Simulation summary

r²SCAN predicts that ullmannite-type NiSbSe has a maximum phonon frequency of 218 1/cm, an average phonon frequency of 154 1/cm, a T<sub>D</sub> derived from the average phonon frequency of 295 K, a largest phonon band gap of 0 1/cm, a ZPE of 28.6 meV atom⁻¹ and a constant-volume specific heat capacity at 298 K of 0.274 J/g·K.
r²SCAN predicts that AsFO<sub>4</sub>Ti (C2/c) has an average second-order on-site IFC of Ti atoms of 368 N/m, an average second-order on-site IFC of As atoms of 763 N/m, an average second-order on-site IFC of O atoms of 279 N/m and an average second-order on-site IFC of F atoms of 126 N/m.